Relaxed structures from a DFT study of a Ga vacancy near the interface of SiO2 on the polar faces of GaN

They can include metastable forms and reference structures, such as a clean host or a free molecule. Learned potentials proposed many of the starting structures, and made any amorphous part.

A periodic cell (Ga78H6N75O73Si33, charge -2, net moment 1 μB), relaxed in r2SCAN:
265
Lattice="11.4786 0 0 -0.4415 11.4701 0 0.483 -0.349 25.1699" pbc="T T T"
N 8.611 7.187 0.516
N 5.628 7.873 0.486
N 9.445 4.159 0.691
N 6.274 4.906 0.725
N 0.198 6.5 0.723
N 7.767 10.37 0.84
N 4.637 11.289 0.839
N 1.979 0.301 0.894
N 10.402 1.155 0.925
N 7.261 1.924 0.892
N 1.083 3.439 0.866
N 3.207 5.916 0.853
N 10.793 9.562 0.881
N 4.112 2.773 1.002
Ga 8.079 5.434 1.265
Ga 10.337 7.739 1.314
Ga 7.179 8.547 1.306
Ga 9.062 2.418 1.449
Ga 11.198 4.752 1.371
Ga 5.048 6.325 1.402
Ga 6.87 0.122 1.485
Ga 3.674 0.955 1.532
Ga 0.67 1.631 1.514
Ga 5.921 3.202 1.505
Ga 2.799 4.111 1.473
Ga 1.868 7.376 1.479
Ga 1.223 9.824 1.477
Ga 9.532 10.854 1.527
N 11.199 4.74 3.334
N 8.116 5.505 3.252
N 5.051 6.286 3.341
N 10.311 7.788 3.298
N 7.24 8.551 3.274
N 6.816 0.152 3.407
N 3.718 0.939 3.447
N 0.646 1.692 3.435
N 9.014 2.446 3.395
N 5.931 3.215 3.428
N 2.823 4.02 3.403
N 1.929 7.06 3.433
N 1.06 10.1 3.437
N 9.463 10.852 3.447
N 4.144 9.339 3.493
Ga 8.55 7.282 3.949
Ga 7.251 1.932 4.047
Ga 4.146 2.73 4.048
Ga 1.056 3.493 4.02
Ga 9.432 4.25 3.981
Ga 6.369 5.026 3.994
Ga 3.278 5.815 4.003
Ga 0.165 6.531 3.987
Ga 5.446 8.102 3.97
Ga 10.793 9.558 4.023
Ga 7.685 10.317 4.014
Ga 4.589 11.066 4.02
Ga 1.95 0.389 4.059
Ga 10.349 1.178 4.05
Ga 2.43 8.854 4.052
N 9.425 4.255 5.938
N 6.37 5.018 5.949
N 3.298 5.793 5.949
N 0.167 6.536 5.948
N 8.559 7.289 5.924
N 1.943 0.416 5.998
N 10.344 1.185 5.995
N 7.246 1.946 5.982
N 4.147 2.732 5.99
N 1.052 3.486 5.956
N 5.508 8.056 5.972
N 2.385 8.853 6.026
N 10.783 9.58 5.975
N 7.693 10.34 5.97
N 4.61 11.142 6.007
Ga 6.817 0.156 6.611
Ga 3.708 0.928 6.602
Ga 0.642 1.702 6.625
Ga 9.011 2.465 6.597
Ga 5.928 3.241 6.597
Ga 2.812 4.027 6.58
Ga 11.196 4.75 6.574
Ga 8.114 5.524 6.626
Ga 5.055 6.293 6.617
Ga 1.957 7.058 6.561
Ga 10.315 7.808 6.588
Ga 7.25 8.561 6.622
Ga 4.178 9.334 6.592
Ga 1.06 10.108 6.644
Ga 9.464 10.854 6.611
N 3.693 0.935 8.544
N 9.004 2.458 8.534
N 5.921 3.247 8.545
N 2.792 4.043 8.507
N 11.186 4.745 8.509
N 1.978 7.059 8.491
N 10.31 7.817 8.537
N 6.833 0.163 8.564
N 0.66 1.706 8.57
N 8.097 5.519 8.602
N 5.059 6.291 8.58
N 7.265 8.576 8.589
N 4.193 9.333 8.587
N 1.065 10.123 8.61
N 9.488 10.857 8.56
Ga 4.111 2.755 9.08
Ga 0.209 6.544 9.054
Ga 4.601 11.159 9.133
Ga 10.36 1.198 9.164
Ga 7.238 1.96 9.184
Ga 1.049 3.507 9.203
Ga 9.437 4.227 9.195
Ga 3.279 5.798 9.206
Ga 8.569 7.299 9.247
Ga 5.519 8.05 9.244
Ga 2.395 8.822 9.168
Ga 10.793 9.571 9.243
Ga 7.73 10.364 9.221
Ga 1.954 0.433 9.287
Ga 6.324 5.006 9.284
N 0.264 6.566 10.927
N 4.05 2.794 10.959
N 10.373 1.199 11.058
N 7.197 1.967 11.134
N 1.013 3.557 11.149
N 9.42 4.201 11.142
N 3.3 5.817 11.12
N 2.436 8.825 11.123
N 4.588 11.189 11.095
N 8.561 7.281 11.233
N 10.83 9.507 11.235
N 7.775 10.38 11.159
N 1.989 0.429 11.308
N 6.265 4.984 11.307
N 5.537 8.074 11.277
Ga 4.19 9.388 11.496
Ga 6.837 0.169 11.742
Ga 3.786 1.067 11.728
Ga 5.779 3.134 11.728
Ga 11.179 4.87 11.651
Ga 10.398 7.651 11.692
Ga 9.011 2.391 11.769
Ga 2.789 4.053 11.79
Ga 8.076 5.455 11.808
Ga 1.955 7.033 11.813
Ga 9.57 10.897 11.769
Ga 0.589 1.755 11.94
Ga 7.316 8.638 11.931
Ga 1.121 10.067 11.89
Ga 4.953 6.306 12.011
O 10.688 6.003 13.144
O 4.911 2.024 13.191
H 2.848 4.01 13.316
H 1.776 6.878 13.32
O 6.046 11.119 13.422
O 8.819 1.838 13.497
O 10.125 11.273 13.475
O 8.197 5.301 13.605
O 1.342 9.583 13.623
O 7.431 8.898 13.748
O 4.716 6.443 13.85
Si 9.627 5.532 14.286
Si 9.618 0.745 14.385
Si 6.911 10.256 14.469
Si 4.929 2.384 14.781
O 6.006 3.611 14.902
Si 2.236 9.453 14.928
O 3.367 10.637 14.877
O 10.093 4.169 15.003
O 3.025 8.048 15.122
O 8.119 11.174 15.077
Si 3.842 6.648 15.192
O 3.469 2.835 15.312
O 2.764 5.416 15.383
O 9.604 6.751 15.363
O 10.479 1.565 15.511
O 5.407 1.127 15.667
O 0.93 3.394 15.722
O 5.833 10.04 15.688
Si 10.833 3.086 15.938
Si 2.444 3.925 15.932
Si 4.574 11.036 15.888
O 7.302 5.774 16.078
Si 6.72 4.249 16.205
O 1.328 9.687 16.236
Si 8.449 6.876 16.469
O 4.712 6.705 16.615
O 7.843 3.219 16.736
O 8.03 8.436 16.66
O 10.239 9.943 16.751
O 5.571 4.356 17.354
Si 0.227 9.599 17.373
Si 8.798 9.64 17.437
O 4.026 10.901 17.402
O 10.303 3.262 17.492
O 2.624 3.956 17.526
O 7.805 10.887 17.696
Si 5.19 5.836 17.916
O 9.02 6.432 17.92
O 0.201 8.084 17.992
Si 8.777 3.123 18.065
O 0.624 10.718 18.498
O 8.532 1.733 18.846
O 6.514 6.32 18.78
Si 4.687 -0.017 18.895
Si 2.61 4.798 18.884
Si 7.813 0.294 18.99
O 3.964 5.697 18.968
O 1.317 5.779 18.96
O 9.234 9.206 18.951
O 6.223 0.429 19.088
O 8.315 4.281 19.115
Si 8.069 5.889 19.113
O 3.785 1.301 19.169
Si 0.806 7.286 19.266
O 2.124 8.138 19.665
O 3.84 10.206 19.862
Si 0.943 -0.195 20.019
O 2.603 3.66 20.023
O 1.442 1.326 20.236
Si 2.887 2.089 20.276
Si 9.226 10.069 20.327
O 7.886 10.977 20.328
O 11.168 7.188 20.45
O 8.577 6.517 20.508
O 10.445 11.122 20.473
Si 2.669 9.353 20.564
O 1.438 10.335 20.95
Si 9.769 7.339 21.248
O 9.351 8.9 21.419
O 3.694 2.063 21.666
O 3.169 8.69 21.94
O 5.527 0.241 22.198
Si 4.766 1.545 22.764
O 9.864 6.785 22.792
O 5.736 8.482 22.96
O 0.97 7.601 23.198
Ga 5.65 10.303 23.203
Si 2.34 8.423 23.305
O 5.633 2.795 23.389
O 8.425 4.097 23.55
O 11.115 4.554 23.535
O 7.357 6.365 23.519
O 10.044 2.13 23.599
O 2.418 5.091 23.608
O 1.284 0.78 23.676
O 5.098 5.826 23.685
O 7.274 10.998 23.664
O 8.332 8.577 23.846
O 9.912 10.592 23.807
Ga 0.755 5.909 23.932
O 2.124 9.901 23.936
O 3.834 0.909 23.975
Si 9.888 3.656 24.042
Ga 6.665 4.28 23.96
Si 8.779 7.047 23.966
Si 6.02 7.277 23.967
Ga 11.025 0.759 24.147
Si 8.457 10.121 24.25
Si 2.522 0.012 24.313
Si 3.575 5.897 24.323
O 3.327 7.522 24.253
H 7.728 1.526 25.039
H 1.599 3.071 25.013
H 11.272 9.309 25.033
N 4.862 10.198 25.016
H 4.629 2.388 25.154

A periodic cell (Ga78H6N75O73Si33, charge -1), relaxed in r2SCAN:
265
Lattice="11.4786 0 0 -0.4415 11.4701 0 0.483 -0.349 25.1699" pbc="T T T"
H 4.099 2.642 0.016
N 8.606 7.171 0.517
N 5.61 7.885 0.495
N 9.443 4.145 0.704
N 6.262 4.898 0.733
N 0.195 6.488 0.725
N 4.586 11.291 0.782
N 1.983 0.284 0.916
N 10.395 1.138 0.942
N 7.253 1.92 0.885
N 1.079 3.424 0.877
N 3.201 5.903 0.861
N 10.798 9.546 0.894
N 7.797 10.335 0.853
N 4.102 2.718 1.033
Ga 8.073 5.418 1.264
Ga 10.332 7.725 1.311
Ga 7.186 8.524 1.305
Ga 6.872 0.098 1.413
Ga 11.196 4.74 1.371
Ga 5.038 6.321 1.402
Ga 0.666 1.614 1.515
Ga 9.056 2.402 1.45
Ga 5.905 3.19 1.502
Ga 2.798 4.09 1.472
Ga 1.859 7.363 1.482
Ga 1.223 9.813 1.479
Ga 9.542 10.839 1.541
Ga 3.64 0.916 1.632
N 11.189 4.728 3.341
N 8.103 5.493 3.257
N 5.036 6.279 3.347
N 10.298 7.773 3.303
N 7.227 8.536 3.278
N 6.789 0.137 3.366
N 0.632 1.68 3.449
N 8.996 2.432 3.403
N 5.911 3.205 3.433
N 2.81 4.01 3.412
N 1.917 7.051 3.446
N 3.691 0.931 3.53
N 4.133 9.34 3.49
N 1.047 10.09 3.452
N 9.451 10.839 3.464
Ga 8.537 7.269 3.947
Ga 10.332 1.167 4.049
Ga 7.228 1.911 4.027
Ga 1.043 3.481 4.021
Ga 9.418 4.239 3.973
Ga 6.354 5.016 3.99
Ga 3.264 5.803 4.003
Ga 0.153 6.519 3.987
Ga 5.432 8.093 3.963
Ga 2.417 8.845 4.05
Ga 10.78 9.54 4.022
Ga 7.662 10.31 3.992
Ga 4.583 11.06 4.037
Ga 1.918 0.375 4.089
Ga 4.13 2.732 4.067
N 9.409 4.247 5.939
N 8.542 7.279 5.928
N 1.92 0.401 6.033
N 10.325 1.173 6.008
N 7.22 1.929 5.974
N 4.126 2.726 6.015
N 1.035 3.473 5.97
N 6.351 5.007 5.952
N 3.281 5.777 5.959
N 0.151 6.522 5.958
N 5.487 8.044 5.976
N 2.372 8.84 6.034
N 10.767 9.562 5.981
N 7.67 10.329 5.962
N 4.597 11.127 6.025
Ga 6.803 0.143 6.612
Ga 3.696 0.917 6.599
Ga 0.62 1.692 6.625
Ga 8.981 2.459 6.572
Ga 5.911 3.232 6.594
Ga 2.792 4.018 6.59
Ga 11.177 4.738 6.57
Ga 8.094 5.515 6.617
Ga 5.037 6.281 6.615
Ga 1.943 7.044 6.558
Ga 10.296 7.793 6.586
Ga 7.23 8.55 6.612
Ga 4.162 9.32 6.596
Ga 1.041 10.085 6.644
Ga 9.442 10.832 6.589
N 8.966 2.456 8.515
N 5.895 3.238 8.549
N 2.764 4.029 8.532
N 11.167 4.73 8.52
N 1.963 7.043 8.496
N 10.292 7.803 8.543
N 9.466 10.831 8.549
N 6.816 0.15 8.574
N 3.683 0.921 8.556
N 0.636 1.69 8.598
N 8.075 5.51 8.598
N 5.036 6.277 8.588
N 7.245 8.564 8.588
N 4.173 9.321 8.6
N 1.045 10.1 8.624
Ga 0.192 6.535 9.048
Ga 10.299 1.177 9.09
Ga 4.092 2.744 9.088
Ga 4.588 11.139 9.14
Ga 1.954 0.4 9.239
Ga 7.208 1.952 9.175
Ga 1.024 3.503 9.192
Ga 9.408 4.221 9.181
Ga 3.261 5.788 9.217
Ga 8.548 7.286 9.242
Ga 5.502 8.036 9.241
Ga 2.379 8.801 9.172
Ga 10.77 9.552 9.247
Ga 7.711 10.346 9.216
Ga 6.305 4.996 9.281
N 0.253 6.539 10.922
N 10.296 1.187 10.997
N 4.023 2.781 10.971
N 7.168 1.959 11.128
N 9.393 4.198 11.131
N 3.271 5.79 11.141
N 2.411 8.812 11.13
N 4.565 11.17 11.118
N 0.962 3.498 11.213
N 8.543 7.27 11.226
N 7.769 10.373 11.162
N 1.971 0.42 11.333
N 6.245 4.973 11.307
N 5.519 8.062 11.277
N 10.81 9.49 11.258
Ga 4.167 9.364 11.503
Ga 0.542 1.664 11.569
Ga 6.824 0.159 11.735
Ga 5.76 3.132 11.739
Ga 11.135 4.868 11.651
Ga 10.379 7.619 11.705
Ga 3.794 1.061 11.752
Ga 8.958 2.409 11.752
Ga 2.777 4.032 11.818
Ga 8.05 5.454 11.811
Ga 1.932 7.017 11.827
Ga 9.555 10.885 11.772
Ga 7.301 8.623 11.924
Ga 1.1 10.034 11.915
Ga 4.94 6.295 12.014
O 10.656 6.035 13.124
O 4.91 2.035 13.203
H 2.769 3.95 13.341
H 1.737 6.898 13.334
O 10.75 0.042 13.366
O 6.112 11.185 13.441
O 8.871 1.907 13.493
O 8.19 5.298 13.605
O 7.447 8.909 13.728
O 1.372 9.638 13.65
O 4.738 6.439 13.846
Si 9.614 5.558 14.289
Si 9.705 0.82 14.352
Si 6.981 10.286 14.451
Si 4.951 2.404 14.799
O 6.025 3.633 14.899
Si 2.288 9.479 14.942
O 3.443 10.639 14.868
O 10.129 4.204 14.986
O 8.275 11.148 14.967
O 3.057 8.061 15.088
Si 3.87 6.662 15.191
O 3.487 2.853 15.317
O 2.789 5.435 15.368
O 9.606 6.783 15.35
O 10.527 1.619 15.509
O 5.439 1.152 15.681
O 0.958 3.429 15.707
O 5.932 10.1 15.693
Si 2.472 3.953 15.939
Si 4.638 11.052 15.893
Si 10.862 3.142 15.952
O 7.318 5.808 16.069
Si 6.74 4.282 16.201
O 1.397 9.712 16.256
Si 8.463 6.911 16.473
O 4.733 6.732 16.609
O 7.873 3.258 16.725
O 8.067 8.476 16.657
O 10.298 9.949 16.737
O 5.59 4.386 17.346
Si 0.279 9.614 17.383
Si 8.858 9.668 17.435
O 4.081 10.882 17.396
O 10.324 3.315 17.494
O 2.644 3.989 17.526
O 7.883 10.936 17.667
Si 5.211 5.866 17.916
O 9.04 6.458 17.915
O 0.25 8.098 17.994
Si 8.794 3.161 18.066
O 0.657 10.738 18.505
O 8.557 1.768 18.836
O 6.535 6.357 18.768
Si 4.728 -0.02 18.89
Si 2.637 4.823 18.892
O 9.286 9.235 18.948
Si 7.858 0.318 18.974
O 3.987 5.73 18.965
O 1.341 5.795 18.977
O 6.265 0.432 19.067
O 3.814 1.297 19.131
O 8.325 4.314 19.113
Si 8.086 5.922 19.112
Si 0.836 7.304 19.281
O 2.151 8.153 19.69
O 3.881 10.211 19.866
Si 0.984 -0.171 20.026
O 2.649 3.672 20.012
O 1.485 1.35 20.231
Si 2.938 2.099 20.25
Si 9.269 10.093 20.329
O 7.929 11.002 20.31
O 11.182 7.206 20.448
O 8.588 6.551 20.505
O 10.487 11.143 20.486
Si 2.705 9.372 20.582
O 1.482 10.365 20.955
Si 9.787 7.358 21.251
O 9.377 8.921 21.421
O 3.782 2.078 21.613
O 3.184 8.713 21.969
O 5.552 0.222 22.237
Si 4.792 1.547 22.756
O 9.866 6.778 22.788
O 5.737 8.47 22.977
O 0.967 7.566 23.167
Si 2.314 8.422 23.305
Ga 5.672 10.281 23.253
O 5.663 2.786 23.4
O 11.121 4.527 23.547
O 7.351 6.347 23.533
O 10.026 2.104 23.629
O 8.435 4.101 23.566
O 2.42 5.079 23.615
O 1.296 0.797 23.74
O 5.087 5.83 23.696
O 7.284 10.991 23.738
O 8.333 8.56 23.84
O 9.932 10.57 23.812
O 3.794 0.977 23.939
Ga 0.756 5.89 23.924
O 2.01 9.89 23.921
Ga 6.671 4.269 23.963
Si 8.78 7.029 23.962
Si 6.018 7.263 23.976
Si 9.891 3.637 24.053
Ga 11.034 0.742 24.156
Si 2.55 -0.003 24.328
Si 3.565 5.899 24.329
O 3.3 7.527 24.272
Si 8.483 10.097 24.264
N 4.605 10.477 24.91
H 7.734 1.548 25.03
H 1.596 3.043 25.023
H 11.281 9.307 25.047

A periodic cell (Ga78H6N75O73Si33, charge -2, net moment 1 μB), relaxed in r2SCAN:
265
Lattice="11.4786 0 0 -0.4415 11.4701 0 0.483 -0.349 25.1699" pbc="T T T"
H 4.05 2.61 0.049
N 8.619 7.173 0.517
N 5.622 7.87 0.509
N 9.46 4.135 0.708
N 6.287 4.897 0.734
N 0.21 6.487 0.734
N 4.504 11.278 0.818
N 7.257 1.903 0.882
N 1.089 3.419 0.888
N 3.211 5.906 0.881
N 10.807 9.554 0.901
N 7.776 10.338 0.862
N 2.027 0.283 0.987
N 10.411 1.126 0.952
N 4.101 2.752 1.06
Ga 6.75 0.061 1.341
Ga 8.092 5.413 1.256
Ga 10.346 7.73 1.302
Ga 7.184 8.533 1.307
Ga 9.056 2.377 1.432
Ga 11.209 4.731 1.371
Ga 5.055 6.306 1.404
Ga 0.692 1.594 1.502
Ga 5.915 3.177 1.482
Ga 2.802 4.095 1.485
Ga 1.876 7.377 1.484
Ga 1.248 9.827 1.489
Ga 9.524 10.837 1.531
Ga 3.701 0.922 1.662
N 6.777 0.128 3.345
N 11.194 4.722 3.347
N 8.113 5.489 3.258
N 10.304 7.77 3.303
N 7.23 8.528 3.284
N 8.998 2.425 3.398
N 5.918 3.201 3.428
N 2.812 4.01 3.431
N 5.045 6.267 3.355
N 0.636 1.676 3.455
N 1.92 7.044 3.458
N 1.049 10.083 3.474
N 9.449 10.832 3.464
N 3.702 0.934 3.57
N 4.13 9.316 3.554
Ga 8.544 7.266 3.94
Ga 10.337 1.162 4.033
Ga 7.226 1.893 4.002
Ga 1.046 3.472 4.02
Ga 9.421 4.228 3.963
Ga 6.365 5.004 3.981
Ga 3.27 5.801 4.005
Ga 0.156 6.513 3.982
Ga 5.441 8.077 3.967
Ga 10.779 9.538 4.016
Ga 7.652 10.315 3.969
Ga 4.587 11.051 4.025
Ga 1.925 0.374 4.083
Ga 4.14 2.734 4.067
Ga 2.41 8.834 4.063
N 9.411 4.24 5.938
N 8.547 7.274 5.93
N 1.921 0.398 6.04
N 10.327 1.169 6.005
N 7.223 1.922 5.966
N 4.133 2.727 6.024
N 1.038 3.47 5.977
N 6.358 5 5.953
N 3.286 5.776 5.968
N 0.153 6.517 5.963
N 5.496 8.032 5.989
N 10.766 9.558 5.984
N 7.67 10.326 5.956
N 4.601 11.121 6.034
N 2.367 8.833 6.054
Ga 6.806 0.139 6.602
Ga 3.701 0.913 6.586
Ga 0.621 1.688 6.617
Ga 8.981 2.452 6.56
Ga 5.919 3.224 6.586
Ga 2.797 4.015 6.585
Ga 11.178 4.733 6.563
Ga 8.099 5.51 6.609
Ga 5.044 6.272 6.613
Ga 1.944 7.037 6.559
Ga 10.299 7.789 6.581
Ga 7.237 8.548 6.605
Ga 4.165 9.314 6.578
Ga 1.039 10.083 6.638
Ga 9.439 10.829 6.577
N 8.97 2.452 8.513
N 5.901 3.234 8.549
N 2.768 4.027 8.533
N 11.167 4.728 8.52
N 1.964 7.037 8.502
N 10.295 7.801 8.545
N 9.467 10.829 8.546
N 6.821 0.146 8.573
N 3.686 0.919 8.554
N 0.636 1.688 8.601
N 8.079 5.507 8.599
N 5.04 6.271 8.592
N 7.251 8.561 8.589
N 4.176 9.315 8.601
N 1.045 10.097 8.625
Ga 0.193 6.532 9.045
Ga 10.3 1.173 9.084
Ga 4.097 2.741 9.078
Ga 4.592 11.136 9.126
Ga 1.958 0.397 9.225
Ga 7.212 1.948 9.169
Ga 1.027 3.503 9.179
Ga 9.41 4.217 9.174
Ga 3.264 5.784 9.214
Ga 8.551 7.283 9.237
Ga 5.506 8.033 9.231
Ga 2.381 8.798 9.162
Ga 10.771 9.552 9.239
Ga 7.713 10.343 9.21
Ga 6.31 4.991 9.276
N 0.253 6.538 10.922
N 10.301 1.183 10.999
N 4.028 2.779 10.965
N 7.172 1.956 11.126
N 9.396 4.195 11.13
N 3.274 5.79 11.141
N 2.411 8.81 11.126
N 4.568 11.168 11.11
N 0.967 3.502 11.205
N 8.544 7.268 11.228
N 7.77 10.371 11.16
N 1.974 0.419 11.329
N 6.248 4.971 11.308
N 5.522 8.06 11.274
N 10.811 9.49 11.254
Ga 0.552 1.67 11.542
Ga 4.169 9.361 11.486
Ga 11.136 4.866 11.647
Ga 6.824 0.156 11.727
Ga 3.796 1.058 11.739
Ga 8.962 2.405 11.749
Ga 5.764 3.13 11.731
Ga 10.38 7.622 11.695
Ga 2.782 4.03 11.81
Ga 8.053 5.451 11.807
Ga 1.934 7.017 11.822
Ga 9.555 10.881 11.771
Ga 7.301 8.623 11.921
Ga 1.103 10.034 11.906
Ga 4.943 6.296 12.01
O 10.662 6.024 13.127
O 4.913 2.038 13.199
H 2.768 3.944 13.333
H 1.739 6.901 13.33
O 10.727 0.013 13.378
O 6.108 11.191 13.437
O 8.873 1.908 13.493
O 8.19 5.296 13.603
O 1.368 9.641 13.645
O 7.441 8.914 13.728
O 4.735 6.451 13.843
Si 9.613 5.556 14.287
Si 9.696 0.814 14.354
Si 6.97 10.29 14.451
Si 4.95 2.407 14.792
O 6.022 3.638 14.897
Si 2.278 9.488 14.941
O 3.433 10.648 14.87
O 10.121 4.205 14.995
O 8.254 11.158 14.98
O 3.048 8.069 15.093
Si 3.86 6.669 15.185
O 3.484 2.858 15.306
O 2.777 5.44 15.346
O 9.601 6.785 15.345
O 10.524 1.616 15.506
O 5.434 1.157 15.68
O 0.952 3.427 15.7
O 5.916 10.1 15.688
Si 2.467 3.958 15.922
Si 4.628 11.058 15.897
Si 10.857 3.138 15.952
O 7.31 5.818 16.063
Si 6.737 4.29 16.199
O 1.383 9.726 16.251
Si 8.458 6.918 16.468
O 4.719 6.729 16.606
O 7.872 3.269 16.721
O 8.067 8.485 16.651
O 10.289 9.97 16.743
O 5.588 4.389 17.344
Si 0.273 9.638 17.388
Si 8.849 9.68 17.438
O 4.073 10.888 17.398
O 10.321 3.308 17.495
O 2.649 4.007 17.505
O 7.866 10.941 17.67
Si 5.201 5.867 17.916
O 9.033 6.463 17.909
O 0.245 8.123 17.999
Si 8.788 3.165 18.065
O 0.658 10.763 18.502
O 8.541 1.773 18.832
O 6.528 6.361 18.761
Si 4.711 -0.013 18.897
Si 2.62 4.833 18.876
O 1.328 5.811 18.941
O 9.274 9.244 18.948
Si 7.843 0.322 18.98
O 3.978 5.729 18.963
O 6.251 0.437 19.065
O 3.795 1.304 19.119
O 8.321 4.322 19.108
Si 8.08 5.93 19.111
Si 0.829 7.315 19.28
O 2.152 8.145 19.696
O 3.859 10.215 19.862
Si 0.983 -0.167 20.036
O 2.597 3.677 19.983
O 1.495 1.346 20.261
Si 2.938 2.117 20.253
Si 9.263 10.102 20.334
O 7.923 11.01 20.311
O 11.17 7.202 20.436
O 8.581 6.562 20.5
O 10.479 11.156 20.474
Si 2.699 9.366 20.595
O 1.459 10.342 20.953
Si 9.783 7.362 21.256
O 9.383 8.927 21.417
O 3.824 2.164 21.576
O 3.189 8.714 21.977
O 5.515 0.266 22.221
Si 4.806 1.615 22.75
O 9.858 6.782 22.784
O 5.729 8.498 23.012
O 0.986 7.526 23.131
O 5.717 2.847 23.346
Si 2.318 8.403 23.316
Ga 5.515 10.324 23.338
O 11.136 4.542 23.542
O 7.354 6.347 23.538
O 10.136 2.098 23.636
O 8.475 4.078 23.565
O 2.441 5.046 23.637
O 5.094 5.839 23.706
O 1.4 0.688 23.844
O 8.333 8.567 23.839
O 9.86 10.612 23.79
O 7.179 10.966 23.797
O 3.772 1.163 23.934
Ga 0.786 5.878 23.936
O 1.979 9.843 23.945
Ga 6.711 4.291 23.958
Si 8.781 7.04 23.967
Si 6.014 7.28 23.987
Si 9.932 3.623 24.056
Ga 11.127 0.705 24.164
Si 3.579 5.882 24.346
O 3.288 7.5 24.285
Si 8.428 10.113 24.268
Si 2.756 -0.066 24.404
N 4.369 10.525 24.856
H 7.727 1.539 25.027
H 1.625 3.028 25.036
H 11.31 9.322 25.055
